DFT results

amorphous InGaZnO4, O atom (bonded to 2 In and 1 Ga; 2.90 Å from the defect) at an O vacancy holding one H (charge +1; as H on metal; the missing O was bonded to 1 In, 2 Ga and 1 Zn; nearest metals Ga at 1.8 Å, Zn at 2.1 Å, In at 2.3 Å, Ga at 2.3 Å and Ga at 3.4 Å)
functional: LAK on r²SCAN geometries
remark: such values missed their lab check; a learned potential made the glass
quadrupole coupling C_Q of ¹⁷O: 4.29 MHz